Calculated properties

With DFT (PBEsol), we obtain for Ga2Al4PAs5 (space group No. 8) a mean electron effective mass of 0.19 m_e.
With DFT (PBEsol), we obtain for ordered Ge0.25Si0.75 (space group No. 25) (at 4 gigapascals) (remark: doubtful: the gap is so narrow that the bands may be inverted) a mean electron effective mass of 0.32 m_e.
Calculations on ScAuTi2O6 (space group I-42m) with DFT (PBE) yield a mean electron effective mass of 0.52 m_e.
With DFT (PBE), we obtain for Ba3HfSn2O9 (space group No. 123) (constrained to the Ba3HfTi2O9 lattice) a mean electron effective mass of 0.27 m_e.